Gd2SiO5 in C2/c by r2SCAN => number of electrons in occupied 2p states per O atom 5.0, normalized first moment of the occupied O 2p projected density of states about the VBM -2.04 eV
V4CrGa4 in I4/mmm by r2SCAN => number of electrons in occupied 3d states per V atom 4.0, vanadium 3d band centre (filled states only, Fermi level at zero) -1.70 eV, number of electrons in occupied 3d states per Cr atom 5.1, chromium 3d band centre (filled states only, Fermi level at zero) -1.94 eV, number of electrons in occupied 4s states per Ga atom 1.1, gallium 4s band centre (filled states only, Fermi level at zero) -7.10 eV
Sc2P3N7 in P-42_1m by r2SCAN => number of electrons in occupied 3d states per Sc atom 1.3, normalized first moment of the occupied Sc 3d projected density of states about the VBM -2.59 eV, number of electrons in occupied 3p states per P atom 1.4, normalized first moment of the occupied P 3p projected density of states about the VBM -6.43 eV, number of electrons in occupied 2p states per N atom 4.3, normalized first moment of the occupied N 2p projected density of states about the VBM -3.33 eV
Ba2Ir2In in Immm by r2SCAN => number of electrons in occupied 5p states per In atom 2.4, indium 5p band centre (filled states only, Fermi level at zero) -2.45 eV
C13H9NOS in P21 by r²SCAN+rVV10 => number of electrons in occupied 2p states per N atom 3.6, normalized first moment of the occupied N 2p projected density of states about the VBM -3.63 eV, number of electrons in occupied 3p states per S atom 3.8, normalized first moment of the occupied S 3p projected density of states about the VBM -3.39 eV
Fe5Ni6Ga in Immm by r2SCAN => number of electrons in occupied 3d states per Fe atom 6.7, iron 3d band centre (filled states only, Fermi level at zero) -3.16 eV, number of electrons in occupied 3d states per Ni atom 8.8, nickel 3d band centre (filled states only, Fermi level at zero) -2.40 eV, number of electrons in occupied 4s states per Ga atom 1.3, gallium 4s band centre (filled states only, Fermi level at zero) -7.81 eV
HfTi3As2P2 in P3m1 by r2SCAN => number of electrons in occupied 5d states per Hf atom 3.2, number of electrons in occupied 3d states per Ti atom 3.0, titanium 3d band centre (filled states only, Fermi level at zero) -2.55 eV, number of electrons in occupied 4s states per As atom 1.6, arsenic 4s band centre (filled states only, Fermi level at zero) -11.37 eV, number of electrons in occupied 4p states per As atom 3.8
Mn11Fe(PO4)12 in Pm by r²SCAN+U => number of electrons in occupied 2p states per O atom 5.0, normalized first moment of the occupied O 2p projected density of states about the VBM -3.46 eV
Cs2CaCdP2 in P-4m2 by r²SCAN+rVV10 => number of electrons in occupied 5p states per Cs atom 5.9, normalized first moment of the occupied Cs 5p projected density of states about the VBM -9.20 eV, number of electrons in occupied 4d states per Cd atom 10, normalized first moment of the occupied Cd 4d projected density of states about the VBM -7.98 eV, number of electrons in occupied 3p states per P atom 4.8, normalized first moment of the occupied P 3p projected density of states about the VBM -0.83 eV
Pb2Sb2O7 in Fd-3m by r2SCAN => number of electrons in occupied 6s states per Pb atom 1.9, lead 6s band centre (filled states only, Fermi level at zero) -6.12 eV, number of electrons in occupied 6p states per Pb atom 0.9, lead 6p band centre (filled states only, Fermi level at zero) -4.32 eV, number of electrons in occupied 5s states per Sb atom 0.8, antimony 5s band centre (filled states only, Fermi level at zero) -10.40 eV
K4Ac3BiO8 in R-3m by r2SCAN => number of electrons in occupied 6d states per Ac atom 1.1, normalized first moment of the occupied Ac 6d projected density of states about the VBM -1.88 eV, number of electrons in occupied 5f states per Ac atom 0.5, normalized first moment of the occupied Ac 5f projected density of states about the VBM -1.38 eV, number of electrons in occupied 2p states per O atom 4.9, normalized first moment of the occupied O 2p projected density of states about the VBM -1.41 eV
CsTlSiTe3 in C2/m by r²SCAN+rVV10 => number of electrons in occupied 5s states per Te atom 1.8, normalized first moment of the occupied Te 5s projected density of states about the VBM -10.14 eV, number of electrons in occupied 5p states per Te atom 4.5, normalized first moment of the occupied Te 5p projected density of states about the VBM -1.53 eV
Na3Ta2NbN6 in C2/m by r2SCAN => number of electrons in occupied 5d states per Ta atom 2.6, normalized first moment of the occupied Ta 5d projected density of states about the VBM -3.85 eV, number of electrons in occupied 4d states per Nb atom 2.8, normalized first moment of the occupied Nb 4d projected density of states about the VBM -3.85 eV, number of electrons in occupied 2p states per N atom 4.2, normalized first moment of the occupied N 2p projected density of states about the VBM -2.70 eV
MgRuSn in Fdd2 by r2SCAN => number of electrons in occupied 4d states per Ru atom 7.8, ruthenium 4d band centre (filled states only, Fermi level at zero) -2.13 eV, number of electrons in occupied 5s states per Sn atom 1.5, tin 5s band centre (filled states only, Fermi level at zero) -8.24 eV, number of electrons in occupied 5p states per Sn atom 3.0, tin 5p band centre (filled states only, Fermi level at zero) -3.74 eV
Ca2Ir2GaGe3 in Cm by r2SCAN => number of electrons in occupied 5d states per Ir atom 8.2, iridium 5d band centre (filled states only, Fermi level at zero) -2.98 eV, number of electrons in occupied 4s states per Ga atom 1.3, gallium 4s band centre (filled states only, Fermi level at zero) -6.53 eV, number of electrons in occupied 4p states per Ga atom 2.4, gallium 4p band centre (filled states only, Fermi level at zero) -3.18 eV
C16H10I2O2 in C2/c by r²SCAN+rVV10 => number of electrons in occupied 2p states per C atom 2.7, normalized first moment of the occupied C 2p projected density of states about the VBM -4.46 eV, number of electrons in occupied 1s states per H atom 0.7, normalized first moment of the occupied H 1s projected density of states about the VBM -5.36 eV, number of electrons in occupied 2p states per O atom 4.5, normalized first moment of the occupied O 2p projected density of states about the VBM -3.46 eV